{"compound": "K2TcFCl5", "space_group": "I4mm, no. 107", "method": "r2SCAN meta-GGA", "E_f [eV/atom]": -1.66}
{"compound": "intermetallic Ir5Co7", "space_group": "P3m1, no. 156", "method": "r2SCAN meta-GGA", "remark": "not the ground state", "net magnetic moment μ [Bohr magnetons per atom]": 1.29}
{"compound": "lead cadmium sulfide Pb2CdS3", "space_group": "I4/mmm, no. 139", "system": "+1% biaxial strain in the (110) plane", "method": "DSH", "theoretical smallest valence-to-conduction band gap at the same k-point [eV]": 1.634}
{"compound": "Sc3S", "space_group": "R-3c", "method": "DFT (PBEsol)", "theoretical electronic band gap [eV]": 0.00}
{"compound": "MnGeS4", "space_group": "C2/m", "method": "rVV10", "density of states within about 0.2 eV of the Fermi energy [states/eV per atom]": 0.242, "spin polarization near EF [%]": -4.29, "Voigt–Reuss–Hill shear modulus [GPa]": 24.31, "isotropic Young's modulus in the Voigt–Reuss–Hill (VRH) scheme [GPa]": 61.87, "maximum site-projected spin moment [μ_B]": 2.697, "ν_VRH": 0.273}
{"compound": "magnesium aluminum selenide Mg2Al2Se5", "space_group": "P-3m1, no. 164", "system": "at 3 GPa", "method": "HSE06+D3", "theoretical smallest valence-to-conduction band gap at the same k-point [eV]": 2.443, "mh* (harmonic average over directions) [mₑ]": 0.636}
{"compound": "magnesium gallium nitride Mg4Ga2N", "space_group": "I41/amd, no. 141", "method": "PET-MAD-S 1.6 (machine-learned potential)", "frequency of the lowest Γ-point optical mode (negative values denote imaginary frequencies) [cm⁻¹]": 82.44}
{"compound": "titanium bismuth antimonide Ti2BiSb3", "space_group": "Fmm2, no. 42", "method": "vdW-DF", "theoretical electronic band gap [eV]": 0.00}